Calculated properties

* O diffusion along the Σ = 9 (221)[11̄0] symmetric tilt boundary in body-centered cubic Mo: DFT (r2SCAN) (remark: this method missed its lab check) E_a along [11̄0], with any defect formation energy included 1.39 eV, E_a along [114̄], with any defect formation energy included 1.87 eV
* Re diffusion in bulk fcc Rh: DFT (PBEsol) (remark: the same calculation in r2SCAN missed its lab check; not relaxed in its magnetic state) Q (formation + migration) 4.83 eV
* Si diffusion along the Σ7 (321)[-111] symmetric tilt grain boundary in fcc Ir: RPBE (remark: the same calculation in r2SCAN missed its lab check) E_a along [1̄11], with any defect formation energy included 2.17 eV, E_a along [14̄5], with any defect formation energy included 2.30 eV, activation energy in the easiest direction minus the bulk value -0.81 eV, activation energy of the triple product sδD_gb minus that of bulk diffusion (easiest direction) -1.71 eV
* C diffusion along the Σ5 (210)[001] symmetric tilt grain boundary in fcc Cu: RPBE (remark: the same calculation in r2SCAN missed its lab check) E_a along [001], with any defect formation energy included 0.46 eV, E_a along [12̄0], with any defect formation energy included 0.71 eV, activation energy in the easiest direction minus the bulk value -0.60 eV, activation energy of the triple product sδD_gb minus that of bulk diffusion (easiest direction) -1.13 eV
* diffusion of Ge along the (101̄1)[12̄10] symmetric tilt GB in hcp Ru: DFT (PBEsol) (remark: the same calculation in r2SCAN missed its lab check) E_a along [12̄10], with any defect formation energy included 4.01 eV, E_a along [101̄2̄], with any defect formation energy included 4.70 eV, activation energy in the easiest direction minus the bulk value -0.73 eV, activation energy of the triple product sδD_gb minus that of bulk diffusion (easiest direction) -1.45 eV
* H diffusion along the bcc W Σ3[11̄0](112) STGB: DFT (PBEsol) (remark: the same calculation in r2SCAN missed its lab check) E_a along [11̄0], with any defect formation energy included 0.55 eV, E_a along [111̄], with any defect formation energy included 0.60 eV, activation energy in the easiest direction minus the bulk value 0.35 eV, activation energy of the triple product sδD_gb minus that of bulk diffusion (easiest direction) -0.33 eV